DFT results

a-Ga-Zn-O (cation ratio Ga:Zn = 5:1), Ga atom (bonded to 4 O; to 5 O without the defect; 3.99 Å from the defect) at an O vacancy (charge +2; the missing O was bonded to 3 Ga; nearest metals Ga at 2.0 Å, Ga at 2.2 Å, Ga at 2.2 Å, Ga at 3.1 Å and Ga at 3.6 Å) by HSE06 on r2SCAN geometries (remark: such values missed their lab check; a learned potential made the glass) -> quadrupole coupling C_Q of ⁷¹Ga -27.7 MHz
4H-SiC [P63mc], interstitial Rh, 4H polytype, charge +1, spin 1, about C3v symmetry, nucleus: C with 4 Si at 1.88 to 1.90 Å, 5.0 Å from the atom with the most spin, mean of 6 alike by r2SCAN on HSE06 geometries (remark: the ground state is unsure; in a test radical the isotropic part was over 25% off the all-electron value) -> isotropic ¹³C hyperfine coupling a 3.76 MHz, axial ¹³C hyperfine coupling b (A∥ = a + 2b) 0.29 MHz